Calculated properties

Q: What does PET-MAD-S 1.6 (machine-learned potential) give for hexagonal TaRu2 in P6422, #181 (pressure: 6 GPa)?
A: The V/N is 15.0 Å3/atom.

Task: estimate the PBEsol+DMFT result for monoclinic NiFe2Se4 in C2/m, #12 (under biaxial strain of -0.75% in the (001) plane).
Answer: computed Eg 0.00 eV

Task: estimate the r2SCAN result for Co4PdCu in P-6 (-0.8% uniaxial strain along [11-20]).
Answer: near-Fermi-level density of states (DOS, window half-width ≈ 0.2 eV) 0.724 states/eV per atom, DOS spin polarization near EF -62.61 % and maximum local spin moment 1.950 μ_B

Task: estimate the r2SCAN result for trigonal Nb2Ti3Mo4 in P-3m1, #164.
Answer: E_f -0.10 eV/atom